Calculations on Sc2CoPtC [P4/mmm] with DFT (r2SCAN) yield a Sc-site Vzz of -7.16 ×10²¹ V/m², an EFG asymmetry parameter η at the Sc site of 0.10, a magnitude of CQ(Sc) of 38.1 MHz, a highest nuclear quadrupole resonance frequency of scandium of 8.16 MHz, a Co-site Vzz of -13.0 ×10²¹ V/m² and an EFG asymmetry parameter η at the Co site of 0.00.
With r2SCAN+rVV10, we obtain for C10H20F2N2O2Si2 [No. 14] an O-site Vzz of 10.2 ×10²¹ V/m², an EFG asymmetry parameter η at the O site of 0.97, a magnitude of CQ(O) of 6.30 MHz, a highest nuclear quadrupole resonance frequency of oxygen of 1.67 MHz, a F-site Vzz of 9.85 ×10²¹ V/m² and an EFG asymmetry parameter η at the F site of 0.07.